formula; system; theory; remark; result
polar o-phase (Pca21) HfO2 (011) film with 8 layers of metal ions and vacuum on both sides; polar c axis, -1.5% in-plane biaxial strain, 1 OH⁻ on the P+ face and 1 H⁺ on the P− face per 36 Å²; r2SCAN on r2SCAN+rVV10 geometries; "not checked against measurements; rough, as the bare film leaves this phase"; E(products) − E(reactants) per pair of charges put on the faces when the bare slab takes up H2O -1.036 eV
polar o-phase (Pca21) ZrO2 (001) film with 6 layers of metal ions and vacuum on both sides; polar axis [001], (1×2) surface cell of 53 Å² with 1 × (F⁻ adsorbed on the P+ surface, F substituted for O on the P− surface); r2SCAN+rVV10; "not checked against measurements; includes the effect of the field from its faces' net charge; rough, as the bare film leaves this phase"; ΔE_rxn per surface charge pair for bare slab + HF → modified slab + H2O -2.074 eV